DFT results

Calculations on ThPbI<sub>6</sub> (R3, No. 146) with HSE06 with spin-orbit coupling yield a VB-edge spin splitting Δ<sub>v</sub> from HSE06 of 88 meV and a valence-band-edge valley splitting calculated with HSE06 of 0.000 meV.